Calculated properties

Compound; Space group; System; Method; Remark; Result
SiMe3(NMe2) adsorbed on hydroxylated α-Al2O3(1-102), with 4.1 terminal OH and 4.1 bridging OH per nm²; -; molecular adsorption, coverage 0.82 nm⁻²; rev-vdW-DF2//r2SCAN+rVV10; not checked against measurements; Ead (negative values indicate attraction to the surface) -0.74 eV
the aqueous cleavage of the Si-Si bond of SiH2(SiH3)-SiH3 (a cluster model of silicon) by OH⁻; -; 4 further explicit waters, etchant at 1 mol/L, associative path; DLPNO-CCSD(T)/CBS//B3LYP-D4 plus ωB97M-V/SMD solvation; this method missed its lab check; "Gibbs free energy of association of the separated reactants into the reactant complex at 25 °C 30.1 kJ/mol; free energy of the Si–O bond-forming transition state TS1 relative to the isolated reactants at 25 °C 53.1 kJ/mol; relative Gibbs energy of intermediate 1 (adduct, 25 °C, separated reactants = 0) 40.2 kJ/mol; Gibbs energy change from the separated reactants to transition state 2 (Si–Si bond scission) at 25 °C 58.8 kJ/mol; free energy of intermediate 2, with the bond cleaved and a new group on the centre, relative to the isolated reactants at 25 °C 43.9 kJ/mol; Gibbs free energy change at 25 °C from the isolated reactants to the third transition state (transfer of hydrogen) 49.0 kJ/mol"
clean TiN(100) surface; -; Zn atom (bonded to Ti of the surface) of the adsorbed product of the step ZnEt* → Zn* + Et* (earlier: ZnEt2 dissociates at its bond to Et), coverage = 0.86/nm2; RPBE ΔSCF on r2SCAN+rVV10 geometries; "not checked against measurements; the product may have lower forms"; work-function-corrected Zn 2p3/2 core-level shift relative to Zn bonded to 2 C in gaseous ZnEt2 (adsorbate-free surface Φ added) -3.28 eV
Ta(110)/wz-Zn0.67Mg0.33O(0001)/Ta(110) heterostructure under short-circuit conditions; -; 8 cation planes thick, ordered alloy with zigzag chains of the rarer cation, bcc Ta strained to fit the film, single domain, at the interface that the polarization points away from; r2SCAN+rVV10; "not checked against measurements; an interface reacted"; "number of contacts from film O to electrode Ta, normalized by interface area 29.4 per nm²; minimum d(O–Ta) across the interface (film O, electrode Ta) 2.00 Å; mean interfacial bond length between film O and electrode Ta 2.14 Å; number of contacts from film Zn to electrode Ta, normalized by interface area 23.3 per nm²; minimum d(Zn–Ta) across the interface (film Zn, electrode Ta) 2.60 Å; mean interfacial bond length between film Zn and electrode Ta 3.00 Å"
hafnium oxide; Pca2_1; Ti-H pair (Ti_{Hf}–H_{i}), defect charge +2, electron spin 1/2, point symmetry ~C1; HSE06 hybrid DFT; the electron may be partly the host's own; "total spin-up minus spin-down population of the H atoms 0.00 electrons; total spin-up minus spin-down population of the Hf atoms -0.02 electrons; total spin-up minus spin-down population of the O atoms 1.06 electrons; total spin-up minus spin-down population of the Ti atoms -0.04 electrons"
reaction cyclo[C(CH3)N(CH3)SiN(CH3)]* → SiN(C(CH3)(NCH3))(CH3)* on Co(0001); -; -; harmonic transition-state theory on r2SCAN+rVV10//rev-vdW-DF2; the same calculation in rev-vdW-DF2 missed its lab check on barriers; "log10 of the forward rate constant in s⁻¹ at 200 °C 10.5; log10 of the forward rate constant in s⁻¹ at 300 °C 10.9; log10 of the forward rate constant in s⁻¹ at 400 °C 11.2; log10 of the reverse rate coefficient in s⁻¹ at 300 °C 7.2"
ZnO (P63mc) at a doping level of 1.2×10²¹ cm⁻³ (2.78% substitution of Zn by Pb); -; neutral dopants in a periodic supercell, undoped r2SCAN lattice parameters, without SOC; r2SCAN meta-GGA; "not checked against measurements; one dopant per cell can't show mixed charge states"; number of free carriers per dopant atom in the host bands 0.00
amorphous Ga-Zn oxide (Ga:Zn = 2:1); -; "O atom (bonded to 3 Ga and 1 Zn; to 2 Ga and 1 Zn without the defect; 3.06 Å from the defect) at an O vacancy with one H 3.0 Å away (charge -1; as H on metal; the missing O was bonded to 2 Ga and 2 Zn; the metals nearest to the vacant site are Ga at 1.1 Å, Ga at 1.7 Å, Zn at 2.5 Å, Ga at 3.2 Å and Zn at 3.4 Å)"; r2SCAN meta-GGA; "not checked against measurements; a learned potential made the glass; metals trap two of the electrons; includes a lasting rearrangement of the glass; without the cell's charged background, about 0.2 eV higher per unit of positive charge; with the core hole its sign may differ"; "initial-state O 1s core-level binding energy shift relative to the O average in the defect-free film -0.39 eV; O 1s binding energy shift without final-state effects, relative to the same atom in the absence of the defect -0.07 eV"